Calculations on the band of the antisymmetric deformation of CH3 bonded to C (2 modes per cell) at the reacting site after the step O-H* + Ru(EtCp)(dmpd) → O-Ru(EtCp)* + Hdmpd (dmpd = 2,4-dimethylpentadienyl) on α-cristobalite SiO2(101) with 4.9 single silanols per nm² (1.6 nm² cell) with GGA-PBEsol (remark: not checked against measurements; the product may have lower forms) yield an IR intensity per cell with the field normal to the surface of 3.1 km/mol.
Calculations on an O atom (bonded to 2 In and 1 Ga at 1.93 to 2.16 Å) in amorphous In-Ga-O with In:Ga = 3:1 (defect-free, melt-quenched sample 4) with r²SCAN (remark: such values missed their lab check; a learned potential made the glass) yield a ¹⁷O quadrupole coupling constant (C_Q) of 3.48 MHz and a η$_Q$ of 0.56.